At the r2SCAN level, boundary diffusion of In in fcc Ir along the Σ11 (113)[1-10] symmetric tilt boundary (remark: this method missed its lab check) shows a ΔE for moving the solute from its most stable bulk Ir site to the segregation site (negative = downhill) of -0.46 eV.